{"compound": "cubic SeZn", "system": "under biaxial strain of +0.75% in the (001) plane", "method": "PET-MAD-S 1.6 (machine-learned potential)", "mean lattice thermal conductivity at 300 K [W/(m K)]": 20.57, "lattice thermal conductivity across the c axis at 300 K [W/(m K)]": 20.46, "lattice thermal conductivity along the c axis at 300 K [W/(m K)]": 20.81, "mean lattice thermal conductivity at 300 K with a single isotope of each element [W/(m K)]": 21.94, "experiment": "unstrained SeZn (F-43m): thermal conductivity 18 W/(m K) (polycrystal, CVD); unstrained SeZn (cubic, F-43m): thermal conductivity 18 W/(m K) (single crystal); unstrained SeZn (sphalerite, F-43m): thermal conductivity 19 W/(m K)"}
{"compound": "AlC₂Zr", "space_group": "R-3m, #166", "method": "r²SCAN", "remark": "without LO-TO splitting", "top optical phonon [cm-1]": 647}